Computed values

Q: What does HSE06 give for S substituting for C, plus added H, near the SiO2/4H-SiC(11-20) interface (site 2.2 Å into 4H-SiC from slab interface 1) (remark: one site in one model)?
A: The net spin moment of the cell at charge 0 is 1 μB and the Hirshfeld spin moment of the Si atom carrying the most spin, charge state 0 is 0.18 μB.